First-principles data

formula & symmetry & functional & result \\
\hline
Al3CuNi2Zr3 & #189 & r2SCAN meta-GGA & CIELAB lightness L* 81; CIELAB a* -1; CIELAB b* (+ yellow, − blue) 2; chroma (C*_ab) 2 \\
Co2Ga5Hf4 & #10 & r2SCAN meta-GGA & orbital-resolved DOS at E_F for Hf 5d (eV⁻¹ per Hf atom) 0.55; orbital-resolved DOS at E_F for Co 3d (eV⁻¹ per Co atom) 0.39; orbital-resolved DOS at E_F for Ga 4s (eV⁻¹ per Ga atom) 0.029; orbital-resolved DOS at E_F for Ga 4p (eV⁻¹ per Ga atom) 0.23 \\
O2SScY & #99 & r2SCAN meta-GGA & minimum scandium–oxygen bond distance d_min 2.05 angstrom; minimum yttrium–oxygen bond distance d_min 2.29 angstrom; minimum scandium–sulfur bond distance d_min 2.50 angstrom \\
As2CoLaPd & #129 & r2SCAN meta-GGA & absolute value of eQV_zz/h at the cobalt nucleus 44.6 MHz; max. NQR freq. (Co) 9.56 MHz \\
CuHO4P & #148 & HSE06 hybrid DFT & magnitude of the largest Cu magnetic moment within atomic spheres 0.78 Bohr magnetons \\
Au4Ca2MgSn3 & #115 & r2SCAN meta-GGA & density of states at the Fermi level 0.41 per eV per atom \\
Ti4AgIn & Cmmm & r2SCAN meta-GGA & average atomic basin volume of titanium from Bader analysis 14.6 Å^3; average atomic basin volume of silver from Bader analysis 22.8 Å^3; average atomic basin volume of indium from Bader analysis 23.2 Å^3 \\
BiRhTe & #14 & r2SCAN meta-GGA & electron occupation of the 6s subshell per bismuth atom 1.8; band center ε_6s − E_F of occupied Bi states -11.25 eV; electron occupation of the 6p subshell per bismuth atom 3.1; band center ε_6p − E_F of occupied Bi states -3.23 eV; electron occupation of the 4d subshell per rhodium atom 8.4; band center ε_4d − E_F of occupied Rh states -2.82 eV \\
Au2Cu6Rh & #38 & r2SCAN meta-GGA & volume 13.4 Å³/atom \\
Cl6CsMnSr & #5 & r²SCAN+U+rVV10 & volume 33.8 Å³/atom \\
PtRhTi2 & #12 & r2SCAN meta-GGA & density of states at the Fermi level 0.77 per eV per atom \\
NaSe8Ti5 & #12 & r2SCAN meta-GGA & electron occupation of the 3d subshell per titanium atom 2.8; band center ε_3d − E_F of occupied Ti states -2.65 eV; electron occupation of the 4p subshell per selenium atom 4.6; band center ε_4p − E_F of occupied Se states -3.76 eV \\
Y7PtS5 & Cmcm & r2SCAN meta-GGA & B_0 90 GPa \\
Al3Hf2Pd & #194 & r2SCAN meta-GGA & modulus of rigidity (G) 90.3 GPa; Young's modulus E 223 GPa; ν 0.23; theoretical density 8.93 g cm⁻³; incompressibility K 140 GPa; universal anisotropy index A^U 0.00 \\
BFe5Si2 & #140 & r2SCAN meta-GGA & average atomic basin volume of iron from Bader analysis 10.3 Å^3; average atomic basin volume of silicon from Bader analysis 12.1 Å^3; average atomic basin volume of boron from Bader analysis 8.4 Å^3 \\
Br2Cu2O5Te2 & #81 & r2SCAN meta-GGA & single-crystal elastic constant C11 44.8 GPa; single-crystal elastic constant C12 12.0 GPa; single-crystal elastic constant C13 23.4 GPa; single-crystal elastic constant C33 120 GPa; single-crystal elastic constant C44 18.9 GPa; single-crystal elastic constant C66 14.8 GPa \\